Simulation summary

| compound | space group | system | functional | remark | result |
|---|---|---|---|---|---|
| Mn2NiO8 | P-3 | - | MS-B86bl | - | direction-averaged hole mass m_h (harmonic mean) 1.526 mₑ; highest spin moment of any atom 1.417 Bohr magnetons |
| Sr2CoTaO6 | Fm-3m | Mn substituting for Co, 1 in 4 | GGA-PBEsol | doubtful | substitutional energy -1.78 eV |
| MgLu2TiO6 | P21/c | (010) surface, 11.1 Å film | HSE06 hybrid DFT | - | E_surf 1.36 J/m^2 |
| Zr3S | Cmcm | - | r2SCAN meta-GGA | - | formation energy -0.93 eV per atom |
| Ti2VSi2Ge | Cmmm | (100) surface, 10.6 Å film | vdW-DF2 | doubtful: it includes the strain energy of another functional's geometry | E_surf 0.90 J/m^2 |
| HfSnS2Se2 | C2/m | Sb atom occupying a Sn lattice site (Sb(Sn)) (next to 4 S and 2 Se), 1 of 4 replaced | HSE06+D3(BJ) | doubtful: the cell isn't fully relaxed | calculated energy of the lowest unoccupied state relative to the highest occupied state 0.000 eV; total spin moment m_s of the cell 0.500 Bohr magnetons; highest spin moment of any atom 0.100 Bohr magnetons |
| MnNiSn(1 1 0) slab | F-43m | 6.1 Å slab | DFT-LDA | - | WF 4.36 eV |
| Fe4CoGe2 | R-3m | neutral Ge vacancy (V(Ge)), periodic cell with 28 atoms | HSEsol | - | electronic density of states near the Fermi level (within about 0.4 eV) 0.310 states/eV per atom; spin polarization near the Fermi level -27.33 %; highest spin moment of any atom 3.149 Bohr magnetons |